DFT results

crystal	space group	system	theory	(0001) out-of-plane strain [%]
Ge2SbGaTe5	P3m1	biaxially strained by +2% in the (0001) plane	rev-vdW-DF2	-2.456
alpha-nickel sulphide	-	biaxially strained by -1% in the (0001) plane	GGA-PBEsol	1.007
1T-niobium(IV) selenide	-	biaxially strained by -3% in the (0001) plane	PBE+D3(BJ)	1.726
TaMoSe4 (tantalum molybdenum selenide)	P-6m2	biaxially strained by -0.75% in the (0001) plane	PBE+D3(BJ)	0.238